Calculated properties

Pt2Al in Pmma, r2SCAN structure, axes b < c < a; r2SCAN with spin–orbit coupling; ρλ along the a axis at constant λ 59.5 ×10⁻¹⁶ Ω m²; ρ₀λ product along b (constant mean free path approximation) 48.0 ×10⁻¹⁶ Ω m²; ρ₀λ product along c (constant mean free path approximation) 75.4 ×10⁻¹⁶ Ω m²; constant-mean-free-path ρλ (harmonic mean over the three principal axes) 59.0 ×10⁻¹⁶ Ω m²
regular Si–Si linkage near the (001) Si/SiO2 interface (model #3), 1.6 Å into the Si from interface 1, total charge 0, reaction: Si-Si + H2 → Si-H + H-Si; r2SCAN + harmonic transition-state theory (remark: one path at one site in one model; the reactants have a lower arrangement; only H's modes are counted; no tunnelling; not checked against measurements); ratio of forward rate constants for H and D, k_f(H)/k_f(D), at 125 °C 2.9; ratio of forward rate constants for H and D, k_f(H)/k_f(D), at 400 °C 2.3
4H-SiC in P63mc, Bi on Si's site, on the 2b site with 4 C neighbours at a mean 1.89 Å; r2SCAN with HSE06 band edges (remark: a lower state may be missing; a further charge may be stable; this method missed its lab check); most positive stable charge 1 e
the aqueous conversion of [FeCl4]⁻ (tetrahedral, sextet) to [FeCl4(H2O)]⁻ (trigonal bipyramidal, sextet), balanced by liquid water; r2SCAN-D4/SMD//B3LYP-D4 with no outer waters (remark: not checked against measurements); standard Gibbs energy change (ΔG°, 25 °C) 27.8 kJ/mol
clean NiAl(110), O atom (bonded to C, and to Al of the surface; one of 2 alike) of intact adsorbed Cr(CO)6, areal coverage of 1.08 per square nanometer; r2SCAN on r2SCAN+rVV10 geometries (remark: at best metastable, as a reacted form is lower); ground-state Bader charge of O -1.31 e; QTAIM charge of O in the presence of the core hole, including the hole's charge -0.84 e; number of electrons gained by the adsorbate on core-hole formation from Bader analysis, which overestimates the charge transfer 0.90
amorphous InGaZnO4, O atom (bonded to 2 In, 1 Ga and 1 Zn; 3.80 Å from the defect) at an O vacancy holding one H (charge -1; as H on metal; the missing O was bonded to 1 In and 3 Zn; nearest metals In at 1.4 Å, Zn at 2.2 Å, Zn at 2.4 Å, Zn at 3.0 Å and In at 3.2 Å); DFT-r2SCAN (remark: such values missed their lab check; a learned potential made the glass; metals trap two of the electrons, and in HSE06 such forms are almost never as stable as charge +1; includes a lasting rearrangement of the glass); ¹⁷O QCC (C_Q) 2.33 MHz; quadrupolar asymmetry 0.47
OSG network (SiCOH) of composition Si27C18O45H54 with 1.5 silicon atoms per CH3 group, one HF molecule, at the limiting aperture of a single model cell, centered 1.93 Å from the closest atom of the undeformed glass, with a nearest contact of 2.10 Å from diffusant H to network H; r2SCAN on r2SCAN+rVV10 geometries (remark: not checked against measurements; the glass is a bond-switching model; the gas only turns or shifts at the saddle); permeation activation energy E_P (maximum along the most favorable pathway through the glass, measured from the free gas) -0.11 eV; migration energy E_m (deepest site to the peak of the lowest-barrier path across the glass) 0.29 eV
a-InGaZnO (In:Ga:Zn = 1:3:6), In atom (bonded to 4 O; to 5 O without the defect; 3.06 Å from the defect) at an O vacancy holding two H (charge +2; as one H on metal and a hydroxyl; the missing O was bonded to 1 In, 1 Ga and 2 Zn; nearest metals Ga at 1.9 Å, Zn at 2.0 Å, Zn at 2.2 Å, In at 3.1 Å and Ga at 3.5 Å); HSE06 on r2SCAN geometries (remark: such values missed their lab check, which had only other elements; a learned potential made the glass; the sign means little, as η is near 1); ¹¹⁵In nuclear quadrupole coupling constant (C_Q) -357 MHz
monoclinic HfO2, Ru at an interstitial site, charge +3, spin 1/2, about Ci symmetry, nucleus: Ru with 6 O at 1.98 to 2.18 Å and 2 Hf at 2.58 Å, part of the defect and with the most spin; DFT-HSE06; Voronoi spin population of the atom 0.797 electrons; spin-up minus spin-down s occupation in the atom's PAW sphere 0.003 electrons; p-projected spin magnetization within the atom's PAW sphere 0.003 electrons; atomic d spin population ρ_d (PAW sphere) 0.774 electrons
gas-phase reaction Rh(allyl)(C2H4)2 + NH3 → Rh(NH2)(C2H4)2 + propene; r2SCAN-D4//PBE0-D3(BJ) (remark: not checked against measurements; the saddle lies below the separated products; the barrier from the reactants' complex may be much higher); enthalpy of activation at 298 K (one step, relative to separated reactants) 62.4 kJ/mol
oxygen vacancy near the a-HfO2/a-InGa3Zn2O8 interface, 0.7 Å into the amorphous InGa3Zn2O8 from interface 1, total charge 0, reaction: the O vacancy + H2 → 2 H on its cations; HSE06 + transition-state theory with a kT/h prefactor (remark: one path at one site in one model; an end point may not be fully relaxed; may include a change elsewhere in the stack; the products have a lower arrangement; not checked against measurements); log10 of the backward rate constant in s⁻¹, including ZPE correction, at 125 °C 8.6; log10 of the backward rate constant in s⁻¹, including ZPE correction, at 400 °C 10.6
a-InGaZnO (In:Ga:Zn = 1:1:4), O atom (bonded to 4 Zn; 3.86 Å from the defect) at interstitial H (charge -1; as a hydroxyl; nearest metals Zn at 2.2 Å, Zn at 2.7 Å, In at 2.7 Å, Zn at 2.7 Å and Zn at 2.8 Å); HSE06 on r2SCAN geometries (remark: such values missed their lab check; a learned potential made the glass; it may ionize in a larger cell; metals trap two of the electrons, and in HSE06 such forms are almost never as stable as charge +1); ¹⁷O QCC (C_Q) -1.60 MHz
amorphous hydrogenated silicon nitride (SiN:H) with 20 atomic percent hydrogen (simulation cell Si44N62H26), reaction Si-N + H2O → Si-OH + H-N of one molecule with one Si-N bond, for one representative 1.8 Å Si–N bond, attacked Si coordinated by 4 N, leaving N by 3 Si, at 113° and 140° to the breaking bond; r2SCAN+rVV10 (remark: the glass is a bond-switching model); calculated Γ-point band gap of the cell before the molecule is introduced 4.42 eV; calculated supercell band gap at Γ with the unreacted molecule nearby 4.39 eV
amorphous Al2O3 with 7.2 OH/nm², reaction O-H* + PH2(tBu) → O-PH2* + isobutane (PH2(tBu) = (tert-butyl)phosphine), at a gas pressure of 10 Pa, in a 1.11 nm² simulation cell; transition-state theory on rev-vdW-DF2//r2SCAN+rVV10 (remark: this method missed its lab check on sticking probabilities; one patch of a glass that a learned potential made; other bonds change too; the slab has a lower form; with estimated vibrations); log10(r_net / s⁻¹) per site at 150 °C, competing reactions neglected -24.0; log10(r_net / s⁻¹) per site at 250 °C, competing reactions neglected -19.4; log10(r_net / s⁻¹) per site at 350 °C, competing reactions neglected -16.3; log10(r_net / s⁻¹) per site at 450 °C, competing reactions neglected -13.9
scission of surface-bound CCCC into surface-bound CCC and a carbon adatom on the Al/Co termination of CoAl(110); harmonic transition-state theory on r2SCAN+rVV10//rev-vdW-DF2 (remark: the same calculation in rev-vdW-DF2 missed its lab check on barriers; the slab's lower magnetic state isn't used); log10(k_1/s⁻¹), forward step, T = 200 °C -3.4; log10(k_1/s⁻¹), forward step, T = 300 °C -0.5; log10(k_1/s⁻¹), forward step, T = 400 °C 1.5
O-deficient site (V_O) with added S close to the a-SiO2/a-InGaZnO4 interface, 1.3 Å into the a-InGaZnO4 from interface 1; DFT-HSE06 (remark: one site in one model; the glass itself may hold the carrier; includes a wider rearrangement of the stack; this method missed its lab check); +4/+2 CTL referenced to the VBM of amorphous InGaZnO4 1.68 eV; +2/0 CTL referenced to the VBM of amorphous InGaZnO4 1.79 eV
H/Si(111) at 1 ML coverage (one H atop each surface Si), band of the antisymmetric deformation of CH3 bonded to N (mixed with the umbrella of CH3 bonded to N; the lower in wavenumber of 2 such; 3 modes per cell) at the reacting site after the step Si-H* + Hf(NEtMe)4 → Si-Hf(NEtMe)3* + HNEtMe, supercell cross-section 1.2 nm²; rev-vdW-DF2 (remark: not checked against measurements; the product may have lower forms); I_IR per cell (E ⊥ surface) 4.3 km/mol
ZnTe, Au substitutional on Zn, using elemental reference phases for the atomic chemical potentials; rev-vdW-DF2 with HSE06 band edges (remark: not checked against measurements); E_form (E_F at midgap) 1.13 eV; favored charge state for the Fermi level at the gap center -1 e
amorphous oxide of Ga and Zn in the atomic ratio 1:5, Zn atom (bonded to 3 O; to 4 O without the defect; 2.14 Å from the defect) at an O vacancy holding two H (charge +2; as one H on metal and a hydroxyl; the missing O was bonded to 4 Zn; nearest metals Zn at 2.1 Å, Zn at 2.2 Å, Zn at 2.3 Å, Zn at 2.8 Å and Zn at 3.7 Å); DFT-r2SCAN (remark: such values missed their lab check; a learned potential made the glass); ⁶⁷Zn NMR quadrupolar coupling parameter C_Q 50.7 MHz; quadrupolar asymmetry 0.22
tetragonal Pt2Si, DFT-r2SCAN optimised crystal structure; DFT-HSE06; ⟨v_F⟩ 13.6 ×10⁵ m/s
perovskite SrHfO3 with 1 Ca substituting for Hf and 1 O vacancy per 8 formula units, lowest in energy of the arrangements tried, cell shape and volume relaxed, space group P1; DFT-PBEsol (remark: not checked against measurements); calculated band gap 2.7 eV
single gas-phase pair of neutral N and La atoms, lowest state found, referenced to the free atoms; scalar-relativistic ωB97M-V (remark: not checked against measurements); two-body interaction energy at 1.1 Å separation 30.90 eV; two-body interaction energy at 1.2 Å separation 14.52 eV; two-body interaction energy at 1.3 Å separation 4.817 eV; two-body interaction energy at 1.4 Å separation -0.788 eV; two-body interaction energy at 1.5 Å separation -3.898 eV
a-InGaZnO (In:Ga:Zn = 2:2:1), O atom (bonded to 3 Ga; 2.85 Å from the defect) at interstitial H (charge -1; as H on metal; nearest metals In at 1.7 Å, Ga at 2.5 Å, Ga at 2.6 Å, Ga at 3.3 Å and Ga at 3.3 Å); LAK on r2SCAN geometries (remark: such values missed their lab check; a learned potential made the glass; the structure isn't a minimum in HSE06; usually not the lowest form at this charge); ¹⁷O QCC (C_Q) 6.02 MHz
amorphous Al2SiO5, one H2 molecule, at one cell's lowest site, centred 2.56 Å from the nearest atom of the undisturbed glass, closest contact H to O 2.24 Å; rev-vdW-DF2 on r2SCAN+rVV10 geometries (remark: not checked against measurements; a learned potential made the glass); incorporation energy relative to the isolated gas species (negative if bound) -0.02 eV
gaseous MoO2ClBr⁻, doublet, anion of: bromochlorodioxomolybdenum; ωB97X-D3(BJ); Hirshfeld atomic spin population of chlorine 0.08; Hirshfeld atomic spin population of bromine 0.07
Si dangling bond (backed by two N and one O) with added F near the interface of Si4O5N2 on Si(001), 4.1 Å into the a-Si4O5N2 from interface 1; DFT-r2SCAN (remark: one site in one model; shallow levels aren't counted; a lower structure may be missing); stable charge state throughout the Si band gap 0.00 e
palladium at the coincidence-lattice interface between the (001) faces of Mo and TiN, substitutional at the Mo site under greatest compression, 0.79 nm² per solute, 8:9 supercell matching, rotation 45°, in-plane strain in TiN of -0.7% and -0.7%; DFT-r2SCAN (remark: not checked against measurements; an idealized interface, with no sites tried inside the TiN); solute segregation energy, referenced to a substitutional site in bulk Mo (negative values favour segregation) -0.79 eV
bare W(110) surface, reaction HfCp(NMe2)3 → Hf(C5H5)(NMe2)2* + NMe2* (HfCp(NMe2)3 = (cyclopentadienyl)tris(dimethylamido)hafnium) at a full inhibitor layer of methanethiol (bound by MeSH → CH3S* + ½ H2; 8.1 per nm²), less one molecule per cell,, simulation cell cross-section 1.48 nm²; rev-vdW-DF2//r2SCAN+rVV10 (remark: not checked against measurements; from a constrained structure, not a true saddle; the reference layer relaxed to a lower form); TS energy relative to separated reactants 4.44 eV; change in transition-state energy on inhibition, inhibited minus uninhibited, most favourable site on each surface 6.82 eV
Nb5Pt3O in P6_3/mcm, DFT-r2SCAN optimised crystal structure; HSE06 + Boltzmann transport with a constant mean free path (remark: the same calculation in r2SCAN missed its lab check; the mean Hall coefficient's sign depends on the scattering that is assumed; may not be converged; so anisotropic that a polycrystal's value can lie far from the mean); weak-field ordinary Hall coefficient at 295 K with the magnetic field along the a axis 9.65 ×10⁻¹⁰ m³/C; low-field ordinary Hall coefficient R_H at 295 K for B ∥ c 8.48 ×10⁻¹⁰ m³/C; direction-averaged ordinary low-field Hall coefficient R_H at 295 K (negative for electrons) 9.26 ×10⁻¹⁰ m³/C
hydrogen interstitial near the heterointerface of an amorphous HfO2 film on amorphous InGaZnO4, on the a-InGaZnO4 side, 1.0 Å from interface 1, bonds: 1 O at charge +1, 1 In and 1 Zn at charge -1; TASK (remark: one site in one model; shallow levels aren't counted); thermodynamically stable charge state for all Fermi levels in the gap of amorphous InGaZnO4 1 e
a-InGaZnO (In:Ga:Zn = 2:3:1), O atom (neighbours Ga at 1.86 Å (which has 3 O), Zn at 1.89 Å (3 O), In at 2.11 Å (5 O); 2.09 Å from the defect) at an O vacancy holding one H (charge +1; as H on metal; the missing O was bonded to 2 In, 1 Ga and 1 Zn; nearest metals Ga at 1.8 Å, In at 2.1 Å, Zn at 2.5 Å, In at 2.5 Å and In at 3.6 Å); LAK ΔSCF on r2SCAN geometries (remark: not checked against measurements; a learned potential made the glass; without the cell's charged background, about 0.2 eV higher per unit of positive charge); oxygen 1s core-level binding energy minus its mean value in the film without defects 0.28 eV
N on O's site in amorphous In-Zn oxide (In:Zn = 1:3), at an O site originally bonded to In at 2.08 Å, In at 2.11 Å, Zn at 2.15 Å, In at 2.35 Å; DFT-HSE06 (remark: a learned potential made the glass; not checked against measurements, and a related check on crystals missed; one site in one model); reaction energy for filling the oxygen vacancy with ½N2 (charge state 0 → -1, Fermi level at the CBM, negative if favorable) 1.46 eV; reaction energy for filling the oxygen vacancy with ½N2 (charge state +2 → -1, Fermi level at the CBM, negative if favorable) 1.96 eV